Computed values

| Formula | Symmetry | Case | Theory | Remark | Result |
|---|---|---|---|---|---|
| CaMg2Zn9 | C2/m | (100) surface, 8.5 Å film | BEEF-vdW | doubtful: it includes the strain energy of another functional's geometry | surface energy σ 0.81 J/m2 |
| rhombohedral Y8C3N | R-3m, #166 | Hf dopant on an Y site (HfY) (next to 2 C and 1 N), 3.12% Hf doping | r2SCAN+SOC | - | N(E) within ~0.4 eV of E_F 0.698 states/eV per atom |
| tetragonal AgNi2Ti2 | P4/mbm, #127 | Ta dopant on a Ti site (TaTi), 1 out of 12 | LDA | - | N(E) within ~0.4 eV of E_F 0.900 states/eV per atom |
| monoclinic CoZrSi | P21/m, #11 | - | MACE-MPA-0 (machine-learned potential) | - | Hill shear modulus 86.15 GPa; Young's modulus (Voigt–Reuss–Hill average) 221.8 GPa; Poisson's ratio (Voigt–Reuss–Hill average) 0.287; longitudinal acoustic velocity (polycrystalline average) 6.609 km/s; transverse wave speed c_T in a polycrystalline solid 3.610 km/s; Θ_D (elastic) 486.8 K |